Calculated properties

Formula; Space group; System; Theory; Result
YWB4; Pbam; -; r2SCAN, Reuss's bound at 300 K; r2SCAN Reuss-averaged bulk modulus at 300 K 221.1 GPa
Sc7Co2Te2; Imm2; (011) surface; r2SCAN; E_ad (intact H2, r2SCAN) -0.10 eV